Calculated properties

antipolar orthorhombic ZrO2 (Pbca) with 12.5 cat.% Al, 6.25 cat.% Ti and charge-compensating oxygen vacancies (3.12% of O sites), stress-free, one quasi-random Zr26Al4Ti2O62 cell; DFT-PBEsol (remark: not checked against measurements); shortest lattice parameter of the pseudocubic cell: 4.985 angstrom; pseudocubic lattice parameter bpc, with apc ≤ bpc ≤ cpc: 5.035 angstrom; longest cell edge in the pseudocubic setting: 5.171 angstrom
tetragonal P42/nmc ZrO2 with Si substituting 18.8% of the cations, stress-free, one quasi-random Zr26Si6O64 cell; hybrid DFT (HSE06) (remark: not checked against measurements; the tetragonal cell is distorted, and is tetragonal only on average); shortest lattice parameter of the pseudocubic cell: 4.997 angstrom; pseudocubic lattice parameter bpc, with apc ≤ bpc ≤ cpc: 5.038 angstrom; longest cell edge in the pseudocubic setting: 5.243 angstrom
monoclinic (P21/c) Hf0.5Zr0.5O2 with W on 12.5% of the cation sites and compensating vacancies on 6.25% of the cation sites, stress-free, one quasi-random Zr14Hf12W4O64 cell; DFT (LDA) (remark: not checked against measurements); shortest lattice parameter of the pseudocubic cell: 5.051 angstrom; pseudocubic lattice parameter bpc, with apc ≤ bpc ≤ cpc: 5.136 angstrom; longest cell edge in the pseudocubic setting: 5.209 angstrom
polar o-Hf0.5Zr0.5O2 with 6.25% of the cations replaced by Ti, clamped to the polar phase's (111) plane at 0% biaxial strain, in its own lowest orientation, one quasi-random Hf15Zr15Ti2O64 cell; r2SCAN+rVV10 (remark: not checked against measurements); shortest lattice parameter of the pseudocubic cell: 5.018 angstrom; pseudocubic lattice parameter bpc, with apc ≤ bpc ≤ cpc: 5.047 angstrom; longest cell edge in the pseudocubic setting: 5.244 angstrom
vacancy-compensated P42/nmc HfO2 with 6.25 cation% La and 1.56% of the O sites empty (dopants filling adjacent cation layers in sequence, layer normal along c of the polar phase), stress-free, Hf30La2O63 cell; DFT (r2SCAN) (remark: not checked against measurements; the tetragonal cell is distorted, and is tetragonal only on average); shortest lattice parameter of the pseudocubic cell: 5.109 angstrom; pseudocubic lattice parameter bpc, with apc ≤ bpc ≤ cpc: 5.119 angstrom; longest cell edge in the pseudocubic setting: 5.177 angstrom
antipolar orthorhombic ZrO2 (Pbca) with 6.25 cat.% Y, 3.12 cat.% Ce and charge-compensating oxygen vacancies (1.56% of O sites), stress-free, one quasi-random Zr29Y2CeO63 cell; DFT (LDA); shortest lattice parameter of the pseudocubic cell: 5.024 angstrom; pseudocubic lattice parameter bpc, with apc ≤ bpc ≤ cpc: 5.078 angstrom; longest cell edge in the pseudocubic setting: 5.224 angstrom
monoclinic (P21/c) Hf0.5Zr0.5O2, clamped to the polar phase's (101) plane at -2% biaxial strain, in its own lowest orientation, one quasi-random Hf16Zr16O64 cell; r2SCAN+rVV10 (remark: not checked against measurements; the monoclinic phase is strongly distorted); shortest lattice parameter of the pseudocubic cell: 4.939 angstrom; pseudocubic lattice parameter bpc, with apc ≤ bpc ≤ cpc: 5.193 angstrom; longest cell edge in the pseudocubic setting: 5.477 angstrom
monoclinic (P21/c) Hf0.5Zr0.5O2 with La on 6.25% of the cation sites, Y on 6.25% of the cation sites and compensating vacancies on 3.12% of the O sites, stress-free, one quasi-random Hf14Zr14La2Y2O62 cell; DFT (LDA) (remark: not checked against measurements); shortest lattice parameter of the pseudocubic cell: 5.109 angstrom; pseudocubic lattice parameter bpc, with apc ≤ bpc ≤ cpc: 5.196 angstrom; longest cell edge in the pseudocubic setting: 5.252 angstrom
monoclinic (P21/c) Hf0.5Zr0.5O2 with La on 6.25% of the cation sites, Si on 3.12% of the cation sites and compensating vacancies on 1.56% of the O sites, stress-free, one quasi-random Zr15Hf14La2SiO63 cell; DFT (r2SCAN) (remark: not checked against measurements); shortest lattice parameter of the pseudocubic cell: 5.192 angstrom; pseudocubic lattice parameter bpc, with apc ≤ bpc ≤ cpc: 5.206 angstrom; longest cell edge in the pseudocubic setting: 5.374 angstrom
tetragonal P42/nmc Hf0.5Zr0.5O2 with La substituting 12.5% of the cation sites and charge-compensating vacancies on 3.12% of the O sites, stress-free, one quasi-random Hf14Zr14La4O62 cell; DFT (r2SCAN) (remark: not checked against measurements; the tetragonal cell is distorted, and is tetragonal only on average); shortest lattice parameter of the pseudocubic cell: 5.171 angstrom; pseudocubic lattice parameter bpc, with apc ≤ bpc ≤ cpc: 5.188 angstrom; longest cell edge in the pseudocubic setting: 5.189 angstrom
non-polar orthorhombic (Pbcn) HfO2 with Cd on 3.12% of the cation sites and compensating vacancies on 1.56% of the O sites, stress-free, one quasi-random Hf31CdO63 cell; DFT-PBEsol (remark: not checked against measurements); shortest lattice parameter of the pseudocubic cell: 4.914 angstrom; pseudocubic lattice parameter bpc, with apc ≤ bpc ≤ cpc: 5.209 angstrom; longest cell edge in the pseudocubic setting: 5.709 angstrom
Hf0.5Zr0.5O2:La,Ce (P21/c monoclinic), La on 6.25% and Ce on 3.12% of cation sites, compensating vacancies on 1.56% of O sites, stress-free, one quasi-random Zr15Hf14La2CeO63 cell; DFT (r2SCAN) (remark: not checked against measurements); shortest lattice parameter of the pseudocubic cell: 5.173 angstrom; pseudocubic lattice parameter bpc, with apc ≤ bpc ≤ cpc: 5.252 angstrom; longest cell edge in the pseudocubic setting: 5.326 angstrom
tetragonal P42/nmc ZrO2 with Sc substituting 6.25% of the cation sites and charge-compensating vacancies on 1.56% of the O sites, clamped to the polar phase's (111) plane at -3% biaxial strain, in its own lowest orientation, one quasi-random Zr30Sc2O63 cell; DFT-PBEsol (remark: not checked against measurements; the tetragonal cell is distorted, and is tetragonal only on average); shortest lattice parameter of the pseudocubic cell: 5.106 angstrom; pseudocubic lattice parameter bpc, with apc ≤ bpc ≤ cpc: 5.113 angstrom; longest cell edge in the pseudocubic setting: 5.246 angstrom
Ce:Hf0.5Zr0.5O2 in the antipolar Pbca phase, 6.25 cation% Ce, clamped to the polar phase's (001) plane at -3% biaxial strain, in its own lowest orientation, one quasi-random Hf15Zr15Ce2O64 cell; DFT (LDA) (remark: not checked against measurements); shortest lattice parameter of the pseudocubic cell: 4.874 angstrom; pseudocubic lattice parameter bpc, with apc ≤ bpc ≤ cpc: 5.058 angstrom; longest cell edge in the pseudocubic setting: 5.260 angstrom
monoclinic (P21/c) Hf0.5Zr0.5O2 with La on 6.25% of the cation sites and compensating vacancies on 1.56% of the O sites, clamped to the polar phase's (001) plane at 0% biaxial strain, in its own lowest orientation, one quasi-random Hf15Zr15La2O63 cell; DFT (LDA) (remark: not checked against measurements); shortest lattice parameter of the pseudocubic cell: 5.022 angstrom; pseudocubic lattice parameter bpc, with apc ≤ bpc ≤ cpc: 5.225 angstrom; longest cell edge in the pseudocubic setting: 5.233 angstrom
Te:HfO2 in the antipolar Pbca phase, 12.5 cation% Te, stress-free, one quasi-random Hf28Te4O64 cell; r2SCAN+rVV10 (remark: not checked against measurements); shortest lattice parameter of the pseudocubic cell: 5.036 angstrom; pseudocubic lattice parameter bpc, with apc ≤ bpc ≤ cpc: 5.082 angstrom; longest cell edge in the pseudocubic setting: 5.260 angstrom
tetragonal P42/nmc HfO2 with Al substituting 12.5% of the cation sites and charge-compensating vacancies on 3.12% of the O sites, clamped to the polar phase's (111) plane at -2% biaxial strain, in its own lowest orientation, one quasi-random Hf28Al4O62 cell; DFT-PBEsol (remark: not checked against measurements; the tetragonal cell is distorted, and is tetragonal only on average); shortest lattice parameter of the pseudocubic cell: 5.012 angstrom; pseudocubic lattice parameter bpc, with apc ≤ bpc ≤ cpc: 5.049 angstrom; longest cell edge in the pseudocubic setting: 5.131 angstrom
polar orthorhombic (Pca21) ZrO2 with Y on 6.25% of the cation sites and compensating vacancies on 1.56% of the O sites, clamped to the polar phase's (111) plane at -3% biaxial strain, in its own lowest orientation, one quasi-random Zr30Y2O63 cell; r2SCAN+rVV10 (remark: not checked against measurements); shortest lattice parameter of the pseudocubic cell: 5.040 angstrom; pseudocubic lattice parameter bpc, with apc ≤ bpc ≤ cpc: 5.073 angstrom; longest cell edge in the pseudocubic setting: 5.208 angstrom
P42/nmc-phase HfO2 (tetragonal), clamped to the polar phase's (111) plane at -3% biaxial strain, in its own lowest orientation; r2SCAN+rVV10 (remark: not checked against measurements; the tetragonal cell is distorted, and is tetragonal only on average); shortest lattice parameter of the pseudocubic cell: 5.110 angstrom; pseudocubic lattice parameter bpc, with apc ≤ bpc ≤ cpc: 5.127 angstrom; longest cell edge in the pseudocubic setting: 5.363 angstrom
tetragonal P42/nmc HfO2 with In substituting 18.8% of the cation sites and charge-compensating vacancies on 4.69% of the O sites, stress-free, one quasi-random Hf26In6O61 cell; DFT (r2SCAN) (remark: not checked against measurements; the tetragonal cell is distorted, and is tetragonal only on average); shortest lattice parameter of the pseudocubic cell: 5.095 angstrom; pseudocubic lattice parameter bpc, with apc ≤ bpc ≤ cpc: 5.112 angstrom; longest cell edge in the pseudocubic setting: 5.120 angstrom
Hf0.5Zr0.5O2 (polar orthorhombic Pca2₁) doped with Sc on 6.25% of the cation sublattice and charge-balanced by vacancies on 1.56% of O sites, clamped to the polar phase's (001) plane at -1% biaxial strain, in its own lowest orientation, one quasi-random Hf15Zr15Sc2O63 cell; DFT-PBEsol (remark: not checked against measurements); shortest lattice parameter of the pseudocubic cell: 4.984 angstrom; pseudocubic lattice parameter bpc, with apc ≤ bpc ≤ cpc: 5.100 angstrom; longest cell edge in the pseudocubic setting: 5.181 angstrom
monoclinic P21/c Hf0.5Zr0.5O2 with 3.12% cation-site Sr doping and 1.56% of O sites vacant for charge compensation, clamped to the polar phase's (111) plane at +3% biaxial strain, in its own lowest orientation, one quasi-random Zr16Hf15SrO63 cell; DFT (r2SCAN) (remark: not checked against measurements); shortest lattice parameter of the pseudocubic cell: 5.006 angstrom; pseudocubic lattice parameter bpc, with apc ≤ bpc ≤ cpc: 5.183 angstrom; longest cell edge in the pseudocubic setting: 5.358 angstrom
monoclinic (P21/c) ZrO2 with Y on 6.25% of the cation sites, Ge on 3.12% of the cation sites and compensating vacancies on 1.56% of the O sites, stress-free, one quasi-random Zr29Y2GeO63 cell; DFT (LDA) (remark: not checked against measurements); shortest lattice parameter of the pseudocubic cell: 5.116 angstrom; pseudocubic lattice parameter bpc, with apc ≤ bpc ≤ cpc: 5.181 angstrom; longest cell edge in the pseudocubic setting: 5.259 angstrom
monoclinic (P21/c) Hf0.5Zr0.5O2 with Er on 6.25% of the cation sites and compensating vacancies on 1.56% of the O sites, stress-free, one quasi-random Hf15Zr15Er2O63 cell; hybrid DFT (HSE06) (remark: not checked against measurements); shortest lattice parameter of the pseudocubic cell: 5.169 angstrom; pseudocubic lattice parameter bpc, with apc ≤ bpc ≤ cpc: 5.195 angstrom; longest cell edge in the pseudocubic setting: 5.332 angstrom
monoclinic (P21/c) Hf0.5Zr0.5O2 with La on 6.25% of the cation sites and F on 3.12% of the anion sites, stress-free, one quasi-random Hf15Zr15La2O62F2 cell; DFT-PBEsol (remark: not checked against measurements); shortest lattice parameter of the pseudocubic cell: 5.167 angstrom; pseudocubic lattice parameter bpc, with apc ≤ bpc ≤ cpc: 5.221 angstrom; longest cell edge in the pseudocubic setting: 5.325 angstrom
ZrO2:Gd,Si (P21/c monoclinic), Gd on 12.5% and Si on 6.25% of cation sites, compensating vacancies on 3.12% of O sites, stress-free, one quasi-random Zr26Gd4Si2O62 cell; DFT (r2SCAN) (remark: not checked against measurements); shortest lattice parameter of the pseudocubic cell: 5.209 angstrom; pseudocubic lattice parameter bpc, with apc ≤ bpc ≤ cpc: 5.235 angstrom; longest cell edge in the pseudocubic setting: 5.361 angstrom
antipolar orthorhombic (Pbca) Hf0.5Zr0.5O2 with Ti on 9.38% of the cation sites, stress-free, one quasi-random Zr15Hf14Ti3O64 cell; DFT (LDA) (remark: not checked against measurements); shortest lattice parameter of the pseudocubic cell: 4.937 angstrom; pseudocubic lattice parameter bpc, with apc ≤ bpc ≤ cpc: 4.993 angstrom; longest cell edge in the pseudocubic setting: 5.169 angstrom
tetragonal P42/nmc Hf0.5Zr0.5O2 with Eu substituting 6.25% of the cation sites and charge-compensating vacancies on 1.56% of the O sites, stress-free, one quasi-random Hf15Zr15Eu2O63 cell; DFT (LDA) (remark: not checked against measurements); shortest lattice parameter of the pseudocubic cell: 5.045 angstrom; pseudocubic lattice parameter bpc, with apc ≤ bpc ≤ cpc: 5.058 angstrom; longest cell edge in the pseudocubic setting: 5.097 angstrom
P42/nmc-phase ZrO2 whose cation sites are 3.12% Ta and whose anion sites are 1.56% N, stress-free, one quasi-random Zr31TaO63N cell; DFT (r2SCAN) (remark: not checked against measurements); shortest lattice parameter of the pseudocubic cell: 5.092 angstrom; pseudocubic lattice parameter bpc, with apc ≤ bpc ≤ cpc: 5.092 angstrom; longest cell edge in the pseudocubic setting: 5.231 angstrom
tetragonal P42/nmc ZrO2 with Ga substituting 6.25% of the cation sites and charge-compensating vacancies on 1.56% of the O sites, clamped to the polar phase's (001) plane at 0% biaxial strain, in its own lowest orientation, one quasi-random Zr30Ga2O63 cell; DFT-PBEsol (remark: not checked against measurements); shortest lattice parameter of the pseudocubic cell: 5.041 angstrom; pseudocubic lattice parameter bpc, with apc ≤ bpc ≤ cpc: 5.055 angstrom; longest cell edge in the pseudocubic setting: 5.247 angstrom
m-Hf0.5Zr0.5O2 (space group P21/c) with substitutional Nb at 12.5% of cation sites and N at 6.25% of anion sites, stress-free, one quasi-random Hf14Zr14Nb4O60N4 cell; hybrid DFT (HSE06) (remark: not checked against measurements); shortest lattice parameter of the pseudocubic cell: 5.115 angstrom; pseudocubic lattice parameter bpc, with apc ≤ bpc ≤ cpc: 5.163 angstrom; longest cell edge in the pseudocubic setting: 5.302 angstrom
monoclinic P21/c Hf0.5Zr0.5O2 with 3.12% cation-site Be doping and 1.56% of O sites vacant for charge compensation, clamped to the polar phase's (111) plane at 0% biaxial strain, in its own lowest orientation, one quasi-random Zr16Hf15BeO63 cell; DFT-PBEsol (remark: not checked against measurements; the monoclinic phase is strongly distorted); shortest lattice parameter of the pseudocubic cell: 5.078 angstrom; pseudocubic lattice parameter bpc, with apc ≤ bpc ≤ cpc: 5.164 angstrom; longest cell edge in the pseudocubic setting: 5.375 angstrom